Simulation summary

tetragonal MgSc$_2$Hf (P4/mmm), (110) face, slab thickness = 9.0 Å
functional: r2SCAN+SOC
N(E) within ~0.2 eV of E$_F$: 1.039 states/eV per atom

orthorhombic LaPtGe$_2$ (Cmcm), (001) face, slab thickness = 11.0 Å
functional: r2SCAN
N(E) within ~0.2 eV of E$_F$: 0.508 states/eV per atom

YAg$_2$In, (110) film, roughly 10 Å in thickness, outermost Ag sites occupied by Cd
functional: HSEsol
N(E) within ~0.2 eV of E$_F$: 0.319 states/eV per atom

rhombohedral Ba$_4$LaRu$_3$O$_{12}$ (R$\bar{3}$m), Ir$_\text{Ru}$ center (site 1 of 2), site fraction 1/6
functional: r2SCAN
remark: not the ground state; doubtful
energy of substitution: 0.8 eV

tetragonal Sc$_3$Pt$_2$In (P4/mmm), (110) face, slab thickness = 9.3 Å
functional: PBEsol
vacuum work function: 3.7 eV

cubic tin ditelluride (SnTe$_2$) (Pa$\bar{3}$), Sb$_\text{Te}$ center, site fraction 1/16
functional: PBEsol
energy of substitution: 0.0 eV

rhombohedral La$_2$CoNiO$_6$ (R$\bar{3}$)
functional: HSE06
remark: doubtful
calculated largest energy gap near the Fermi level: 2.221 eV

Ba4PI5 (C2/m)
functional: HSE06
shortest nearest-neighbor distance: 3.218 Å

rhombohedral ordered In$_{0.125}$Ga$_{0.875}$P (R3m)
functional: r2SCAN
a-axis length: 3.892 Å
unit-cell parameter c: 76.50 Å

monoclinic Mg$_2$Zn$_2$SSe$_3$ (Cm)
functional: SevenNet-0 (machine-learned potential)
cell volume per atom: 24 Å³ per atom

orthorhombic SnTeS$_4$ (Pmn2$_1$), sheet, 1 layer thick
functional: HSE06+BSE
binding energy E$_b$ of the lowest-energy direct exciton: 0.490 eV
photon energy of the first optically allowed exciton resonance: 1.290 eV

NbRuRhAl, (110) film, roughly 8 Å in thickness, outermost Al sites occupied by Ga
functional: HSEsol
vacuum work function: 4.5 eV

monoclinic SrSn$_2$Te$_3$ (C2/m), P$_\text{Te}$ center (site 1 of 2), site fraction 1/15
functional: PBEsol
energy of substitution: 1.3 eV

rhombohedral ordered W$_{0.625}$Mo$_{0.375}$ (R32), (10$\bar{1}$0) face, slab thickness = 6.1 Å
functional: MACE-MPA-0 (machine-learned potential)
surface energy γ: 3.2 J/m2

orthorhombic RuAl$_2$ (Fddd), Na$_\text{Al}$ center, 3.12% Na substitution
functional: r2SCAN
a-axis length: 4.703 Å
unit-cell parameter b: 7.981 Å
unit-cell parameter c: 8.855 Å
average distance from the dopant site to its 10 nearest neighbors: 2.708 Å
change in average atomic volume: 0.755 %

GdFeSi (P4/nmm), neutral Fe interstitial, 24-atom cell
functional: PBEsol
largest host-atom relaxation distance: 0.261 Å